Si (P2221) / HSE06 / lattice constant a: 5.415 Å / lattice constant b: 12.94 Å / unit-cell parameter c: 5.310 Å
Co2PdNi (I-4m2) / EAM (force field) (remark: without LO-TO splitting) / maximum zone-center phonon frequency (no LO-TO splitting): 278 1/cm
Zr2S3 (P-31c), Ta_Zr defect (site 2 of 3), 1-in-16 replacement / PBEsol / substitutional energy: 1.76 eV
SrRh2Ga2 (010) surface (Fddd), 5.2-Å-thick slab / HSE06 / computed energy band gap: 0.00 eV
ZrAuIn (P63mc) / PBEsol / E_f: -0.50 eV per atom
MnSi2 (001) surface (I4/mmm), 14.6-Å-thick slab / HSE06 / electronic density of states near the Fermi level (within about 0.2 eV): 0.187 states/eV per atom / spin polarisation near the Fermi level: -41.99 % / largest single-site spin moment (m_max): 2.811 Bohr magnetons
Hf2Zr3Sb3 (P63/mcm), Ta_Hf defect, 1-in-8 replacement / PBEsol / electronic density of states near the Fermi level (within about 0.4 eV): 0.840 states/eV per atom
Pd7Ni5, (100) film, about 11 Å thick, with Co for the outermost Ni / HSE06 (remark: doubtful: the cells may be in different spin or electronic states, so their differences needn't come from the stated change) / net magnetic moment μ: 0.73 Bohr magnetons per atom
Ca2Mg3Ga (R-3m), neutral Mg vacancy, 24-atom cell, from the pure elements / MACE-MPA-0 (machine-learned potential) / energy of formation: 0.89 eV
LaAu2Ag2 (100) surface (I4/mmm), 6.0-Å-thick slab / r2SCAN / surface energy per unit area: 1.08 J/m^2
CsK3Hf4Te8 (R3m) / PBEsol / electronic density of states near the Fermi level (within about 0.4 eV): 0.444 states/eV per atom / alloy formation enthalpy from the R3m parent compounds KHfTe2 and CsHfTe2: 7.346 meV per atom
In5Al2As7 (I-4m2), Cd substituting for In (site 3 of 3), 1 in 10 / HSE06 (remark: doubtful) / total spin magnetic moment of the cell: 0.000 Bohr magnetons / largest single-site spin moment (m_max): 0.000 Bohr magnetons
La2RhAu3Zn4 (P-4m2), neutral Rh_Au defect (4-fold site), 30-atom simulation cell / r2SCAN+SOC / electronic density of states near the Fermi level (within about 0.4 eV): 0.534 states/eV per atom
HfTiSb (P4/nmm), In_Sb defect, 1-in-8 replacement / TM / electronic density of states near the Fermi level (within about 0.4 eV): 0.665 states/eV per atom
VB (Pnma) / SCAN+rVV10 (remark: doubtful: the cell isn't fully relaxed) / E_f: -0.88 eV per atom [experimental value: VB (Cmcm): formation enthalpy -138.49 kJ/mol (298 K)]
Ca8Mg2In (Imm2) / PBEsol / volume: 34.6 Å³/atom
CdAl2Te4 (P-42m), Ge_Al defect, 1-in-8 replacement / PBEsol (remark: doubtful) / total spin magnetic moment of the cell: 0.499 Bohr magnetons / largest single-site spin moment (m_max): 0.063 Bohr magnetons
CaMg4Ag2 (P42/mnm) / r2SCAN / electronic density of states near the Fermi level (within about 0.4 eV): 0.396 states/eV per atom
Ti5MnRh4 (101) surface (P4/mmm), 5.8-Å-thick slab / HSE03 / vacuum work function: 3.74 eV
Ga6SbAs5 (P31m), neutral Cu interstitial, 36-atom cell, from the pure elements / PBEsol (remark: doubtful) / energy of formation: 1.58 eV
Ga3AlP2Sb2 (P3m1), neutral V_Sb defect (next to 3 Al and 1 Ga), 32-atom simulation cell, with respect to the elemental phases / LDA (remark: doubtful: it includes the strain energy of another functional's geometry) / energy of formation: 2.89 eV
KBa2BiO5 (Immm), N substituting for O (next to 1 Bi), 1 in 20 / r2SCAN+D3(BJ)-ATM / total spin magnetic moment of the cell: 1 Bohr magnetons / largest single-site spin moment (m_max): 0.773 Bohr magnetons
Ti2Pd9Ge (P4/mmm), Zn substituting for Pd (site 3 of 4), 1 in 36 / HSE06 / electronic density of states near the Fermi level (within about 0.4 eV): 0.304 states/eV per atom
BaIrRhGa5 (C2/m) / MACE-MPA-0 (machine-learned potential) / vt (polycrystal): 1.850 km/s / Debye temperature from elastic wave velocities: 223.7 K